Calculated properties

Formula	Space group	Case	Theory	Remark	Result
Ta4NbC5	C2/m	-	PET-OMAD-S (machine-learned potential)	-	energy of formation -0.68 eV per atom
BiNiMg3	P42/mnm, No. 136	-	GGA-PBE	-	net moment 0.00 μB per atom
ordered Ga0.5Sc0.5N	P4/mmm, No. 123	-	GGA-PBE	-	volume 10.8 Å³ per atom
BiSbSe3	-	sheet, +2% biaxial strain in its plane	MACE-MPA-0 (machine-learned potential)	without LO-TO splitting	top optical phonon 210 cm⁻¹
AlInMgO4	R3m, No. 160	-	WC	doubtful: it includes the strain energy of another functional's geometry	energy of formation -2.51 eV per atom
ordered Ta0.5Nb0.5P	Imm2, No. 44	biaxial ε∥ = +0.8%, (001) plane	SevenNet-l3i5 (machine-learned potential)	-	energy relative to the unstrained cell 2.353 meV/atom; mean in-plane stress, positive in tension 2.924 GPa
HgCdSTe	P3m1, No. 156	biaxial ε∥ = -0.8%, (0001) plane	r²SCAN	without LO-TO splitting	top optical phonon 256 cm⁻¹
Sn3PbSe8	Cmmm, No. 65	-	GGA-PBE	-	energy of formation -0.04 eV per atom